formula	symmetry	case	functional	remark	result
low-density amorphous structure of InGaZnO4 at 5.53 grams per cubic centimetre	-	O atom (neighbours Ga at 1.84 Å (which has 4 O), Ga at 1.87 Å (4 O), Zn at 2.00 Å (4 O); 2.7 Å from the defect) at an O vacancy holding one H (charge -1; as H on metal; the missing O was bonded to 1 In, 1 Ga and 1 Zn; nearest metals Zn at 1.8 Å, In at 2.4 Å, Ga at 2.8 Å, In at 2.9 Å and Zn at 3.0 Å)	r²SCAN ΔSCF	not checked against measurements; a learned potential made the glass; metals trap two of the electrons, and in HSE06 such forms are almost never as stable as charge +1; includes a lasting rearrangement of the glass; without the cell's charged background, about 0.2 eV higher per unit of positive charge	core-electron binding energy shift ΔCEBE of O 1s from the O mean in the defect-free film 0.91 eV
isolated neutral N–Sn atom pair	-	lowest electronic state found, relative to the separated-atom limit	scalar-relativistic LDA	not checked against measurements	energy relative to the separated atoms at R = 1 Å 54.96 eV; energy relative to the separated atoms at R = 1.1 Å 32.92 eV; energy relative to the separated atoms at R = 1.2 Å 18.39 eV; energy relative to the separated atoms at R = 1.3 Å 8.951 eV; energy relative to the separated atoms at R = 1.4 Å 2.993 eV; energy relative to the separated atoms at R = 1.5 Å -0.616 eV
wurtzite-phase Al0.67Sc0.33N (0001) layer between two grounded N-terminated ZrN (111) contacts	-	8-cation-layer monodomain film, minority cations ordered in zigzag chains, sharp interfaces, NaCl-type ZrN electrodes strained to the film lattice, layer index increasing in the direction of the polarization	r²SCAN+rVV10	not checked against measurements; an electrode reconstructed	layer-projected DOS at the Fermi energy, cation layer 7 0.00027 per eV per cation; layer-projected DOS at the Fermi energy, cation layer 8 0.00095 per eV per cation
gas-phase dissociative electron attachment e⁻ + Hguan → (CH3)2NC(NH)NCH(CH3)2⁻ + iPr	-	parent molecule: N,N'-diisopropyl-N'',N''-dimethylguanidine	ωB97M-V//ωB97X-D3(BJ)	not checked against measurements	thermochemical threshold at 0 K 1.24 eV
gas-phase dissociative electron attachment e⁻ + Ni(CO)(PMe3) → Ni(CO)⁻ + PMe3	-	-	r²SCAN-D4//ωB97X-D3(BJ)	not checked against measurements	thermochemical threshold at 0 K 1.28 eV
diamond-cubic Ge	Fd-3m	substitutional N, net magnetization 1 μB (q = 0), 0 μB (q = -1), metastable geometry for q = 0	HISS	this method missed its lab check	(0/1−) defect level above the top of the valence band 0.57 eV; (0/1−) defect level below the bottom of the conduction band 0.49 eV
zincblende GaAs	-	Hf-for-Ga substitution	DD-RSH-CAM	spin-orbit coupling matters here, and is left out; less sure for a partly filled d or f shell; this method missed its lab check	(1+/0) defect level above the top of the valence band 1.33 eV; (1+/0) defect level below the bottom of the conduction band 0.24 eV
surface reaction CH3CH(CH3)OH_ads → CH3C(CH3)OH_ads + H_ads on single-crystal Mo(110)	-	-	harmonic transition-state theory on r²SCAN+rVV10//rev-vdW-DF2	the same calculation in rev-vdW-DF2 missed its lab check on barriers	log10 k_fwd (s⁻¹) at 200 °C 4.6; log10 k_fwd (s⁻¹) at 300 °C 6.0; log10 k_fwd (s⁻¹) at 400 °C 7.0; log10 of the reverse rate coefficient in s⁻¹ per surface site at 300 °C, for unit coverages of the reacting species 3.0; log10 of the reaction probability per gas-surface collision at 300 °C -0.9
Si_C near the interface of SiO2 with the polar (0001) and (000-1) faces of 4H-SiC	-	3.0 Å into the 4H-SiC from interface 2, the C face, (000-1), of 4H-SiC against SiO2, at a site bonded to 4 Si, Fermi level at the VBM of 4H-SiC, against Si and graphite	HSE06	one site in one model; includes a wider rearrangement of the stack; not checked against measurements	E_f (q = +2) 2.99 eV
TiN(111), with a full layer of O in the places of the next N, and H on one O in three	-	N atom (bonded to 3 Ti of the surface) of adsorbed atomic N, coverage 1.08 per nm²	RPBE ΔSCF on r²SCAN+rVV10 geometries	not checked against measurements; an idealized termination; a bond of the surface opens	XPS chemical shift of N 1s vs. N bonded to 3 H in NH3(g) (adsorbate-free surface work function added) -6.20 eV
monoclinic (P21/c) ZrO2 with Cd on 9.38% of the cation sites and compensating vacancies on 4.69% of the O sites	-	stress-free, one quasi-random Zr29Cd3O61 cell	PBEsol	not checked against measurements; the polar phase is strongly distorted	ΔE relative to the polar Pca2_1 phase -43.1 meV per formula unit
aqueous cleavage of the Hf-O bond of Hf(OH)3-OY(OH)2(H2O) (a cluster model of doped or mixed HfO2) by acid hydrolysis with H3O⁺	-	with 3 extra water molecules treated explicitly, 1 mol L⁻¹ etchant, via hydrolysis	r²SCAN-D4/SMD//B3LYP-D4	this method missed its lab check; a structure keeps a stray imaginary mode; includes the metal's uptake of water; the metal may hold too few waters; forms with a further bridge, which can be much lower, were left out	ΔG of the product complex vs. separated reactants (25 °C) -119.2 kJ mol⁻¹
zb-Al0.67Sc0.33N:Si with Si on 12.5% of cation sites and compensating cation vacancies on 4.17%	-	fully relaxed, single Al24Sc16Si6N48 SQS	r²SCAN+rVV10	not checked against measurements	lattice constant a 4.512 Å
hydroxylated MgO(111), with 13.1 bridging OH per nm²	-	Mg atom (in C5H5Mg; bonded to 5 C, and to 3 O of the surface) of the adsorbed product of the step O-H* + MgCp2 → O-Mg(C5H5)* + CpH, coverage 1.09 per nm²	r²SCAN ΔSCF on r²SCAN+rVV10 geometries	its lab check passed, but had no case like this; the product may have lower forms	Mg 2p3/2 core-level shift with respect to the substrate line 1.20 eV; Mg 2p3/2 CLS in the initial-state approximation, relative to the substrate peak 1.05 eV; Mg 2p3/2 core-level shift from the substrate line (final-state part only) 0.15 eV
the aqueous cleavage of the Si-O bond of SiF2-O in the ring SiF2O(SiH2O) (a cluster model of strained SiO2) by water	-	3 further explicit waters, in pure water, associative path	PBE0-D3(BJ)/SMD//B3LYP-D4	this method missed its lab check	free energy of the pre-reaction complex with respect to the isolated reactants at 25 °C 23.9 kJ mol⁻¹; Gibbs energy change from the separated reactants to the first intermediate (adduct) at 25 °C -35.7 kJ mol⁻¹; Gibbs free energy of the second intermediate (adduct) relative to the separated reactants at 25 °C -42.8 kJ mol⁻¹; ΔG of the product complex vs. separated reactants (25 °C) -114.2 kJ mol⁻¹
Br atom loss from gaseous SiBr2 to form SiBr	-	-	PBE0-D3(BJ)//ωB97X-D3(BJ)	not checked against measurements	dissociation energy at 0 K 3.69 eV
H-terminated Si(111) (one H per surface Si atom)	-	etch step (*Si)3Si• + COF2(g) → (*Si)3SiF + COF(g) (the dangling bond taking F from COF2), 1.15 nm² surface cell	rev-vdW-DF2//r²SCAN+rVV10	not checked against measurements	reactant adsorption energy (negative if bound) -0.19 eV; E(separated products) − E(separated reactants) -0.48 eV; energy change on forming the adsorbed products from the separated reactants -0.65 eV; desorption energy of the gas-phase product 0.17 eV
gaseous B(iPr)Cl2	-	name: dichloro(isopropyl)borane	ωB97M-V//ωB97X-D3(BJ)	-	ionisation energy (vertical) 10.82 eV; adiabatic ionization potential 9.88 eV
Rh	Fm-3m	Mo migration by the vacancy mechanism, path: the lowest for long-range travel, on Rh's site, paired with a vacancy of Rh	r²SCAN	-	Em 2.03 eV
amorphous SiO2 on amorphous InGaZnO4	-	O atom (bonded to 1 Ga at 1.89 Å, 2 Zn at 2.03 to 2.14 Å and 1 In at 2.10 Å; 2.7 Å into the amorphous InGaZnO4 from the interface) in a stack	HSE06 ΔSCF	atoms' shifts narrowly missed their lab check; one small model of the interface	O 1s core-level shift with respect to the mean binding energy in the a-InGaZnO4 interior 0.95 eV
clean Si(001)-2×1, calculated in a cell of four dimers	-	neutral Ge atom on Si's site, 1.18 nm² supercell	r²SCAN+rVV10	its k-points omit Γ, so the gap may be too wide	highest occupied level of the slab (with Ge in the sixth atomic layer, relative to vacuum) -5.33 eV; lowest unoccupied level of the slab (with Ge in the sixth atomic layer, relative to vacuum) -4.88 eV; highest occupied level of the slab (with Ge in the ninth atomic layer, relative to vacuum) -5.33 eV; lowest unoccupied level of the slab (with Ge in the ninth atomic layer, relative to vacuum) -4.88 eV
amorphous oxide with a metal composition of In:Ga:Zn = 4:1:1	-	O atom (bonded to 3 In; 3.60 Å from the defect) at an O vacancy (charge +2; the missing O was bonded to 3 In and 1 Zn; nearest metals In at 2.3 Å, In at 2.4 Å, In at 2.4 Å, Zn at 2.7 Å and Ga at 3.6 Å)	r²SCAN	not checked against measurements; a learned potential made the glass; includes a lasting rearrangement of the glass; without the cell's charged background, about 0.2 eV higher per unit of positive charge; with the core hole its sign may differ	O 1s binding energy shift in the initial-state approximation, relative to the O mean in the pristine film 0.10 eV; initial-state O 1s core-level binding energy shift relative to the same atom in the defect-free structure 0.10 eV
the gas-phase ion-pair formation e⁻ + Mo(EtCp)(CO)2 → Mo(CO)2⁺ + EtCp⁻ + e⁻	-	-	r²SCAN-D4//ωB97X-D3(BJ)	not checked against measurements	thermochemical threshold at 0 K 9.94 eV
one rhenium atom on free-standing monolayer 1H-WS2 with one tungsten vacancy	-	as adsorbed, periodic sheet model with 80 atoms	HSE06+rVV10 on r²SCAN+rVV10 geometries	the spin state depends on the k-mesh	top filled electronic level, measured from the vacuum level on the side where the atom sits -4.43 eV; ε_LUMO relative to E_vac on the atom's side -3.91 eV